Calculated properties

Within r²SCAN+rVV10, hexagonal ordered Sr0.5Ca0.5P (P-62m, #189) is found to have a rms displacement along one axis at 0 K (Sr) of 0.042 Å, a rms displacement along one axis at 0 K (Ca) of 0.051 Å and a rms displacement along one axis at 0 K (P) of 0.053 Å.
tetragonal UOBr3 (P4_2/mnm, #136) was studied in r²SCAN+rVV10, where its rms displacement along one axis at 0 K (U) equals 0.033 Å, its rms displacement along one axis at 0 K (O) equals 0.070 Å and its rms displacement along one axis at 0 K (Br) equals 0.056 Å.
Within DFT (r2SCAN), cubic Co3Al3Si4 (Im-3m, #229) is found to have a rms displacement along one axis at 0 K (Co) of 0.036 Å, a rms displacement along one axis at 0 K (Al) of 0.054 Å and a rms displacement along one axis at 0 K (Si) of 0.048 Å.
triclinic NiV(BO3)2 (P-1, #2) was studied in r²SCAN+U, where its rms displacement along one axis at 0 K (Ni) equals 0.039 Å, its rms displacement along one axis at 0 K (V) equals 0.036 Å, its rms displacement along one axis at 0 K (B) equals 0.051 Å and its rms displacement along one axis at 0 K (O) equals 0.051 Å.